DFT results

Q: What does DFT-PBEsol give for NaRhS2 in P-3m1?
A: The average electron effective mass is 0.36 m₀.

Task: estimate the optB88-vdW result for BaSn2Te3 in #164.
Answer: average electron effective mass 0.18 m₀

Task: estimate the DFT-HSE06 result for Al2AsN in Cm.
Answer: average electron effective mass 0.22 m₀

Q: What does HISS give for Pb6S2TeSe3 in Cm (remark: doubtful)?
A: The average electron effective mass is 0.16 m₀.

Task: estimate the TASK result for HfZrS6 in Pm.
Answer: average electron effective mass 0.76 m₀

Task: estimate the DFT-PBEsol result for BeCd2ZnS4 in R3m.
Answer: average electron effective mass 0.18 m₀

Q: What does DFT-PBEsol give for BaAg2SiSe2Te2 in #42 (remark: doubtful: the gap is so narrow that the bands may be inverted)?
A: The average electron effective mass is 0.14 m₀.

Task: estimate the DFT (LDA) result for SrCO3 in #40.
Answer: average electron effective mass 0.84 m₀